Compound	Space group	Case	Method	Remark	Formation energy [eV]
ZrNbCN	P4/mmm, tetragonal	neutral oxygen in an interstitial position (O(i)), 32-atom supercell, referenced to the pure elements	DFT-PBEsol	-	1.01
Ge5Si11	Pm, monoclinic	neutral vacant silicon site (Va(Si)) (site 1 of 11), 32-atom supercell, Si-rich conditions	DFT (LDA)	doubtful: it includes the strain energy of another functional's geometry	2.54
TaNb5N6	Pmm2, orthorhombic	neutral vacant nitrogen site (Va(N)) (site 2 of 4), 24-atom supercell, referenced to the pure elements	PET-MAD-S 1.6+D3(BJ) (machine-learned potential)	-	3.68
rock-salt PbSe	Fm-3m	neutral Pb vacancy, 32-atom cell, Se-rich	DFT-PBE	-	1.23